With r2SCAN, we obtain for an O atom (bonded to 2 Ga and 1 Zn; 3.37 Å from the defect) at interstitial H (charge -1; as a hydroxyl; nearest metals Ga at 2.5 Å, Zn at 2.6 Å, Ga at 2.7 Å, Zn at 2.7 Å and Zn at 2.9 Å) in amorphous Ga-Zn oxide (Ga:Zn = 2:1) (remark: not checked against measurements; a learned potential made the glass; metals trap two of the electrons; includes a lasting rearrangement of the glass; without the cell's charged background, about 0.2 eV higher per unit of positive charge; with the core hole its sign may differ) an initial-state ΔBE(O 1s) vs. the O mean in the defect-free film of -0.53 eV and an O 1s binding energy shift without final-state effects, relative to the same atom in the absence of the defect of -0.35 eV.
With r2SCAN, we obtain for an O atom (bonded to 3 In and 1 Zn; to 3 In without the defect; 2.22 Å from the defect) at an O vacancy with one H 3.9 Å away (charge +1; as H on metal; the missing O was bonded to 1 In and 3 Zn; the metals nearest to the vacant site are Zn at 2.0 Å, Zn at 2.1 Å, Zn at 2.4 Å, In at 2.5 Å and In at 3.0 Å) in amorphous InGaZnO_x (In/Ga/Zn molar ratio 3/1/1) (remark: not checked against measurements; a learned potential made the glass; without the cell's charged background, about 0.2 eV higher per unit of positive charge; with the core hole its sign may differ) an initial-state ΔBE(O 1s) vs. the O mean in the defect-free film of 0.50 eV and an O 1s binding energy shift without final-state effects, relative to the same atom in the absence of the defect of 0.47 eV.
With r2SCAN, we obtain for an O atom (bonded to 3 Ga; 3.83 Å from the defect) at an O vacancy (charge +2; the missing O was bonded to 3 Ga; nearest metals Ga at 2.0 Å, Ga at 2.1 Å, Ga at 2.7 Å, Ga at 2.7 Å and Zn at 3.2 Å) in amorphous GaZnO_x (Ga/Zn = 5/1) (remark: not checked against measurements; a learned potential made the glass; without the cell's charged background, about 0.2 eV higher per unit of positive charge; with the core hole its sign may differ) an initial-state ΔBE(O 1s) vs. the O mean in the defect-free film of 0.08 eV and an O 1s binding energy shift without final-state effects, relative to the same atom in the absence of the defect of 0.18 eV.
With r2SCAN, we obtain for an O atom (bonded to 3 Ga; 2.63 Å from the defect) at interstitial H (charge -1; as H on metal; nearest metals Ga at 1.5 Å, In at 2.5 Å, Ga at 2.6 Å, Ga at 3.1 Å and In at 3.4 Å) in amorphous In-Ga oxide (In:Ga = 2:1) (remark: not checked against measurements; a learned potential made the glass; usually not the lowest form at this charge; includes a lasting rearrangement of the glass; without the cell's charged background, about 0.2 eV higher per unit of positive charge; with the core hole its sign may differ) an initial-state ΔBE(O 1s) vs. the O mean in the defect-free film of -0.10 eV and an O 1s binding energy shift without final-state effects, relative to the same atom in the absence of the defect of 0.38 eV.
With r2SCAN, we obtain for an O atom (bonded to 4 In; 3.81 Å from the defect) at interstitial H (charge -1; as a hydroxyl; nearest metals Ga at 2.3 Å, In at 2.5 Å, In at 2.5 Å, In at 2.8 Å and Ga at 3.1 Å) in amorphous InGaO_x (In/Ga = 1/2) (remark: not checked against measurements; a learned potential made the glass; metals trap two of the electrons, and in HSE06 such forms are almost never as stable as charge +1; includes a lasting rearrangement of the glass; without the cell's charged background, about 0.2 eV higher per unit of positive charge; with the core hole its sign may differ) an initial-state ΔBE(O 1s) vs. the O mean in the defect-free film of 0.17 eV and an O 1s binding energy shift without final-state effects, relative to the same atom in the absence of the defect of 0.24 eV.
With r2SCAN, we obtain for an O atom (neighbours Ga at 1.89 Å (which has 4 O), Ga at 1.93 Å (5 O), In at 2.25 Å (6 O), Ga at 2.26 Å (5 O)) in amorphous InGaO_x (In/Ga = 1/5) (defect-free quenched configuration #6) (remark: not checked against measurements; a learned potential made the glass) an initial-state ΔBE(O 1s) vs. the O mean in the defect-free film of 0.59 eV.
Calculations on an O atom (bonded to 1 In, 2 Ga and 1 Zn; 3.16 Å from the defect) at interstitial H (charge -1; as a hydroxyl; nearest metals Zn at 2.5 Å, Ga at 2.5 Å, Zn at 2.6 Å, Ga at 2.7 Å and Zn at 2.8 Å) in amorphous InGaZnO_x (In/Ga/Zn molar ratio 1/1/2) with r2SCAN (remark: not checked against measurements; a learned potential made the glass; metals trap two of the electrons, and in HSE06 such forms are almost never as stable as charge +1; includes a lasting rearrangement of the glass; without the cell's charged background, about 0.2 eV higher per unit of positive charge; with the core hole its sign may differ) yield an initial-state ΔBE(O 1s) vs. the O mean in the defect-free film of 0.78 eV and an O 1s binding energy shift without final-state effects, relative to the same atom in the absence of the defect of 0.00 eV.
With r2SCAN, we obtain for an O atom (neighbours Zn at 1.95 Å (which has 4 O), Zn at 1.98 Å (4 O), In at 2.13 Å (5 O), Zn at 2.21 Å (4 O); 2.35 Å from the defect) at an O vacancy (charge +2; the missing O was bonded to 2 In and 2 Zn; nearest metals In at 2.2 Å, Zn at 2.5 Å, Zn at 2.5 Å, Zn at 2.9 Å and Zn at 3.2 Å) in amorphous InGaZnO_x (In/Ga/Zn molar ratio 5/1/6) (remark: not checked against measurements; a learned potential made the glass; includes a lasting rearrangement of the glass; without the cell's charged background, about 0.2 eV higher per unit of positive charge; with the core hole its sign may differ) an initial-state ΔBE(O 1s) vs. the O mean in the defect-free film of 0.96 eV and an O 1s binding energy shift without final-state effects, relative to the same atom in the absence of the defect of 0.53 eV.
Calculations on an O atom (bonded to 2 In, 1 Ga and 1 Zn; 2.93 Å from the defect) at an O vacancy (charge 0; the missing O was bonded to 2 In, 1 Ga and 1 Zn; nearest metals In at 1.8 Å, Zn at 1.9 Å, In at 2.3 Å, Zn at 3.2 Å and Ga at 3.2 Å) in amorphous InGaZnO_x (In/Ga/Zn molar ratio 1/3/2) with r2SCAN (remark: not checked against measurements; a learned potential made the glass; includes a lasting rearrangement of the glass; with the core hole its sign may differ) yield an initial-state ΔBE(O 1s) vs. the O mean in the defect-free film of 0.11 eV and an O 1s binding energy shift without final-state effects, relative to the same atom in the absence of the defect of 0.34 eV.
With r2SCAN, we obtain for an O atom (bonded to 3 In; to 4 In without the defect; 2.46 Å from the defect) at an O vacancy holding one H (charge -1; as H on metal; the missing O was bonded to 4 In; nearest metals In at 2.0 Å, In at 2.2 Å, In at 2.3 Å, In at 2.6 Å and Zn at 3.5 Å) in amorphous In-Zn oxide (In:Zn = 2:1) (remark: not checked against measurements; a learned potential made the glass; it may ionize in a larger cell; metals trap two of the electrons, and in HSE06 such forms are almost never as stable as charge +1; without the cell's charged background, about 0.2 eV higher per unit of positive charge; with the core hole its sign may differ) an initial-state ΔBE(O 1s) vs. the O mean in the defect-free film of -0.32 eV and an O 1s binding energy shift without final-state effects, relative to the same atom in the absence of the defect of 0.17 eV.
Calculations on an O atom (bonded to 1 Ga and 3 Zn; 2.68 Å from the defect) at an O vacancy (charge 0; the missing O was bonded to 1 Ga and 3 Zn; nearest metals Zn at 1.4 Å, Ga at 1.7 Å, Zn at 2.5 Å, Zn at 2.7 Å and Zn at 2.8 Å) in amorphous GaZnO_x (Ga/Zn = 1/2) with r2SCAN (remark: not checked against measurements; a learned potential made the glass; with the core hole its sign may differ) yield an initial-state ΔBE(O 1s) vs. the O mean in the defect-free film of 0.34 eV and an O 1s binding energy shift without final-state effects, relative to the same atom in the absence of the defect of -0.23 eV.
With r2SCAN, we obtain for an O atom (bonded to 3 In; to 4 In without the defect; 2.51 Å from the defect) at an O vacancy (charge 0; the missing O was bonded to 3 In; nearest metals In at 1.7 Å, In at 1.8 Å, In at 2.1 Å, In at 3.5 Å and In at 3.8 Å) in amorphous InZnO_x (In/Zn = 5/1) (remark: not checked against measurements; a learned potential made the glass; it may ionize in a larger cell; with the core hole its sign may differ) an initial-state ΔBE(O 1s) vs. the O mean in the defect-free film of -0.11 eV and an O 1s binding energy shift without final-state effects, relative to the same atom in the absence of the defect of -0.22 eV.